formula & symmetry & system & functional & remark & result \\
\hline
the gas-phase dissociative electron attachment e⁻ + AlMe(NiPr2) → AlMe + NiPr2⁻ & - & - & CCSD(T)//ωB97X-D3(BJ) & not checked against measurements & 0 K thermochemical threshold energy 1.50 eV \\
amorphous Ga-Zn-O with Ga:Zn = 2:1 & - & Ga atom (bonded to 5 O; to 4 O without the defect; 3.70 Å from the defect) at interstitial H (charge -1; as H on metal; nearest metals Ga at 1.6 Å, Zn at 1.8 Å, Ga at 3.0 Å, Ga at 3.1 Å and Ga at 3.2 Å) & LAK on r2SCAN geometries & such values missed their lab check; a learned potential made the glass; usually not the lowest form at this charge; includes a lasting rearrangement of the glass & ⁷¹Ga QCC (C_Q) 15.0 MHz \\
reaction Ti(CH3CH(CH3)O)4* → Ti(CH3CH(CH3)O)3(CH3C(CH3)O)* + H* on Si-terminated C54-TiSi2(111) precovered with 7.7 CH3 per nm² & - & simulation cell of 1.82 nm² in the surface plane & harmonic transition-state theory on rev-vdW-DF2 & this method missed its lab check on clean surfaces' barriers; the surface itself rearranges; a lower path may have been missed; may be too fast, as any rise to the separated fragments isn't counted & base-10 logarithm of the reaction probability per incident gas molecule at 300 °C, if not blocked by the layer -16.9 \\
3C-SiC:Tl (F-43m, [Tl] = 1.5×10²¹ cm⁻³, 3.12% of Si sites) & - & periodic dopants in charge state q = 0, undoped lattice parameters from r2SCAN, w/o SOC & LAK on r2SCAN geometries & not checked against measurements; its carriers are neither clearly free nor bound; the valence band edge is ill-defined & doping-induced shift of the lowest level of the split valence band edge (minority spin) -0.321 eV; spectral weight of the lowest sublevel of the split VB edge for minority spin 52 %; doping-induced shift of the second-lowest level of the split valence band edge (minority spin) 0.445 eV; share of the valence-band-edge spectral weight in its second-lowest split component (minority spin) 43 % \\
perovskite CaTiO3 with 4 Bi for Ca and 4 Sc for Ti in 8 formula units & - & one quasi-random cell, stress-free, space group Cc, pseudocubic axes a ≤ b ≤ c, single domain at 0 K and fixed strain & LDA & the same calculation in r2SCAN+rVV10 missed its lab check; the perovskite cell's tilts and polarity may come from its cation order; the cell is polar, so this may be a frozen ferroelectric's response; r2SCAN+rVV10 overestimates undoped CaTiO3's permittivity & large-signal ε$_r$ (E ∥ c, ±1 MV/cm) 57.0; induced polarization at 1 MV/cm in the stiffer direction along the c axis 4.80 μC cm⁻²; stored energy density U for a 1 MV/cm field in the less polarizable sense of the c axis 2.39 J/cm³; induced dipole moment per unit volume at 1 MV/cm along +c or −c, whichever is dielectrically softer 5.11 μC cm⁻²; stored energy density at 1 MV/cm along c (softer field polarity) 2.59 J/cm³ \\
uncovered (111) face of aluminum & - & band of the Mo-F stretch of F bonded to Al and Mo (mixed with the Al-F stretch of F bonded to Al and Mo; the highest in wavenumber of 3 such; one mode per cell) at the reacting site after the step MoF6 → MoF5* + F*, lateral cell size 1.1 nm² & r2SCAN+rVV10 & the product may have lower forms & mean internuclear distance r of the bonds taking part in the stretch 2.069 Å; axial component of the bond's Cartesian interatomic force constant 9.1 eV/Å² \\
reactant complex for gas-phase abstraction from IrH(CO)$_4$ by NH$_2$ to give Ir(CO)$_4$ and NH$_3$ & - & spin-1/2 state & PBE0-D3(BJ)//ωB97X-D3(BJ) & not checked against measurements; strong spin-orbit coupling is left out & 298 K enthalpy referenced to the isolated reactants -7.4 kJ mol⁻¹ \\
an extra Ir atom in silicon-rich hydrogenated amorphous silicon nitride (SiN:H) with 13% H & - & mean over cells' lowest sites & PBEsol on r2SCAN geometries & not checked against measurements; the glass is a bond-switching model; this method may prefer other sites; a charge between them is left out, as it didn't stay on the guest; inside a band & transition level ε(3+/1+) measured from the VBM -0.24 eV \\
SeH⁻ formation by dissociative electron attachment to gas-phase SeH(hmds), with neutral hmds as co-fragment & - & hmds: bis(trimethylsilyl)amido & ωB97M-V//ωB97X-D3(BJ) & not checked against measurements & 0 K thermochemical threshold energy 0.45 eV \\
a-HfO$_2$ on a-SiO$_2$ & - & Hf atom (bonded to 8 O at 2.04 to 2.34 Å; 3.2 Å from the defect's centre; 2.0 Å into the amorphous HfO2 from the interface) at interstitial O (charge 0; 3.4 Å into the amorphous HfO2 from the interface) in a stack & HSE06 ΔSCF & atoms' shifts narrowly missed their lab check; one small model of the interface; the frozen core made Hf's shifts 21% too large in test molecules & ΔE$_B$(Hf 4f) relative to the same atom in the defect-free system -0.10 eV \\
reaction Hf(MeCp)2* → Hf(cyclo[C(CH2)CHCHCHCH])(MeCp)* + H* on Hf/N-terminated HfN(100) & - & - & RPBE//rev-vdW-DF2 & this method puts whole depositions too far uphill; an adsorbate's ring lies on the surface, and has nearly left its metal & reaction energy relative to isolated adsorbed species, without coadsorbate interactions -0.65 eV \\
amorphous Ga-Zn oxide (Ga:Zn = 5:1) & - & O atom (bonded to 2 Ga and 1 Zn; to 3 Ga without the defect; 2.73 Å from the defect) at an O vacancy (charge +2; the missing O was bonded to 3 Ga; nearest metals Ga at 2.1 Å, Ga at 2.6 Å, Ga at 2.7 Å, Ga at 2.9 Å and Ga at 3.8 Å) & r2SCAN & not checked against measurements; a learned potential made the glass; includes a lasting rearrangement of the glass; without the cell's charged background, about 0.2 eV higher per unit of positive charge; with the core hole its sign may differ & initial-state chemical shift of the O 1s binding energy from its mean in the defect-free film 0.08 eV; O 1s BE shift (initial state only, same atom, defective minus pristine) -0.28 eV \\
uncovered (110) face of tantalum & - & N atom (bonded to 2 H and C, and to Ta of the surface) of intact adsorbed aniline, surface coverage 0.81 nm⁻² & RPBE ΔSCF on r2SCAN+rVV10 geometries & not checked against measurements & core-level N 1s binding-energy shift (relative to N bonded to 2 H and C in gaseous aniline, after adding the adsorbate-free surface's work function) 0.20 eV \\
gas-phase reaction GeH₄ + (CH₃)₂NNH₂ → GeH₃NHN(CH₃)₂ + H₂ & - & - & transition-state theory with Eckart tunneling on PW6B95-D3(BJ)//ωB97X-D3(BJ) & the same calculation in ωB97M-V missed its lab check on rates & base-10 logarithm of the limiting high-pressure rate constant k$_∞$ in cm³ molecule⁻¹ s⁻¹ at 100 °C -41.5; base-10 logarithm of the limiting high-pressure rate constant k$_∞$ in cm³ molecule⁻¹ s⁻¹ at 200 °C -35.6; base-10 logarithm of the limiting high-pressure rate constant k$_∞$ in cm³ molecule⁻¹ s⁻¹ at 300 °C -31.8; base-10 logarithm of the limiting high-pressure rate constant k$_∞$ in cm³ molecule⁻¹ s⁻¹ at 400 °C -29.0 \\
amorphous In-Zn oxide (In:Zn = 1:3) & - & O atom (neighbours Zn at 1.88 Å (which has 4 O), Zn at 1.94 Å (4 O), Zn at 1.97 Å (4 O), Zn at 1.99 Å (4 O)), defect-free, quenched sample 6, 1 eV broadening, energy scale calibrated to ZnO's measured peak & LAK with a full core hole on r2SCAN geometries & not checked against measurements; a learned potential made the glass & cross section at the 1st of 3 maxima in the O K-edge NEXAFS spectrum 0.76 Mb; O K-edge absorption cross section at the 2nd of 3 peaks 1.17 Mb; O K-edge XAS peak height (absolute cross section, 3rd of 3 peaks) 0.39 Mb \\
ordered Hf$_{0.5}$Zr$_{0.5}$O$_2$ & Cmmm & manganese in an interstitial position (Mn$_{\mathrm{i}}$) & r2SCAN & - & nearest-neighbour distance d$_{NN}$ of Mn (neighbour: O), charge +4 1.85 Å; nearest-neighbour distance d$_{NN}$ of Mn (neighbour: O), charge +1 1.98 Å; nearest-neighbour distance d$_{NN}$ of Mn (neighbour: O), charge -3 2.00 Å \\
MgO & Fm-3m & Ga on Mg's site next to N on O's site, charge -1, spin 1/2, about C4v symmetry, nucleus: Ga with 1 N at 1.90 Å and 4 O at 2.22 Å, part of the defect and with the most spin & r2SCAN on HSE06 geometries & this charge is never the stable one & ⁶⁹Ga quadrupolar coupling constant C$_Q$ -64.6 MHz; Voronoi spin population of the atom 0.400 electrons \\
ordered Mg$_{0.125}$Zn$_{0.875}$Se & F$\bar{4}$3m & boron in an interstitial position (B$_{\mathrm{i}}$), alloy with ordered site occupancies & HSE06 & a lower state may be missing; this method missed its lab check & lowest stable defect charge state -1 e \\
amorphous In-Ga-Zn oxide (In:Ga:Zn = 2:3:1) & - & O atom (bonded to 1 In, 1 Ga and 1 Zn; 3.55 Å from the defect) at interstitial H (charge -1; as H on metal; nearest metals Zn at 1.7 Å, Zn at 2.0 Å, In at 2.4 Å, In at 2.8 Å and Ga at 3.6 Å) & LAK on r2SCAN geometries & such values missed their lab check; a learned potential made the glass; usually not the lowest form at this charge; includes a lasting rearrangement of the glass & C_Q (e²qQ/h) of ¹⁷O 4.29 MHz \\
AlN & - & zirconium–calcium defect pair (ZrAl–CaAl), charge -1, spin 1/2, about Cs symmetry, nucleus: N with 4 Al at 1.92 to 1.95 Å and 1 Zr at 2.73 Å, 2.73 Å from the atom with the most spin & HSE06 & - & ¹⁴N nuclear quadrupole coupling constant 0.59 MHz; electric field gradient asymmetry parameter 0.49; Voronoi spin population of the atom 0.028 electrons; PAW-sphere s spin population of the atom 0.001 electrons; p-orbital spin population in the atom's PAW sphere 0.003 electrons \\
Al$_3$Ru$_2$ & I4/mmm & calcium incorporated on the ruthenium sublattice (CaRu) & optB86b-vdW on r2SCAN geometries & not checked against measurements & solution energy of Ca relative to bulk Ca and bulk Ru 3.23 eV \\
amorphous Ga-Zn-O with Ga:Zn = 1:2 & - & Zn atom (bonded to 4 O; 3.70 Å from the defect) at an O vacancy with one H 2.8 Å away (charge -1; as H on metal; the missing O was bonded to 3 Ga; the metals nearest to the vacant site are Ga at 1.5 Å, Ga at 1.6 Å, Ga at 2.5 Å, Zn at 3.3 Å and Zn at 3.7 Å) & HSE06 on r2SCAN geometries & such values missed their lab check; a learned potential made the glass; metals trap two of the electrons, and in HSE06 such forms are almost never as stable as charge +1 & ⁶⁷Zn quadrupole coupling constant (C_Q) 12.6 MHz \\
fluorinated (111) surface of cubic bixbyite Y$_2$O$_3$, 3.1 F atoms/nm² & - & reaction Y* + 3 F* + 2 HI(g) → Y vacancy + YFI2(g) + 2 HF(g) at a top Y atom (originally bonded to 3 O and 3 F), lateral cell area of 1.94 nm² & RPBE//r2SCAN+rVV10 & r2SCAN+rVV10 missed its lab check on which materials etch & overall reaction energy, normalized per atom removed 6.35 eV \\
Si & - & sulfur–arsenic defect pair (SSi–AsSi), lowest formation energy configuration for each q & HSE06 & - & transition level ε(1+/0) measured from the VBM 1.05 eV; shift per unit pressure of the (+1/0) defect level measured from the valence band edge, E$_T$ − E$_V$ -9 meV/GPa; pressure coefficient of E$_C$ − ε(+1/0) -9 meV/GPa \\